Calculated properties

With LAK ΔSCF on r²SCAN geometries, we obtain for an O atom (bonded to 2 Al at 1.74 to 1.79 Å and 1 Ta at 2.09 Å; 1.9 Å into the amorphous Al2O3 from the electrode's outer plane) in a stack of TaN(001)/a-Al2O3/TaN(001) (+4.8 O/nm²) (remark: atoms' shifts narrowly missed their lab check; one small model of the interface; the stack has a lower, rebuilt form; the shift's zero is unsure by a few tenths of an eV) a ΔBE(O 1s) vs. the mean in amorphous Al2O3 at 3–5.5 Å from the metal of -0.39 eV.
With a collision-limit estimate on ωB97M(2)//PBE0-D3(BJ), we obtain for the gas-phase reaction Ge(NMe2)3(OiPr) → Ge(NMe2)2(OiPr) + NMe2 (remark: not checked against measurements) a log10 of an upper bound on the high-pressure rate constant in s⁻¹ at 200 °C of -14.5, a log10 of an upper bound on the high-pressure rate constant in s⁻¹ at 300 °C of -8.4 and a log10 of an upper bound on the high-pressure rate constant in s⁻¹ at 400 °C of -4.1.
With PBEsol (partly with r²SCAN force constants) + T-matrix and Boltzmann transport, we obtain for a tin-for-aluminum substitution (Sn_{Al}) in aluminum antimonide in No. 216 (charge +1, no free-carrier scattering, 1e20 defects/cm³) (remark: the same calculation in r2SCAN missed its lab check on dopants that give free carriers) a κ_lat at room temperature with the defects modeled as pure mass disorder of 26.1 W m⁻¹ K⁻¹.
Calculations on gaseous V(SH)⁻ (quartet, anion of: (sulfanyl)vanadium) with ωB97X-D3(BJ) yield a zero point energy (ZPE) of 0.214 eV.